At the r2SCAN ΔSCF level, an O atom (neighbours In at 2.12 Å (which has 4 O), In at 2.13 Å (5 O), In at 2.16 Å (5 O), Zn at 2.29 Å (4 O); 2.56 Å from the defect) at interstitial H (charge -1; as H on metal; nearest metals Zn at 1.6 Å, In at 2.0 Å, Zn at 3.2 Å, Zn at 3.3 Å and In at 3.7 Å) in low-density amorphous InGaZnO4 (5.53 g/cm³) (remark: not checked against measurements; a learned potential made the glass; usually not the lowest form at this charge; without the cell's charged background, about 0.2 eV higher per unit of positive charge) shows a ΔBE(O 1s) relative to the O mean in the defect-free film of -0.83 eV.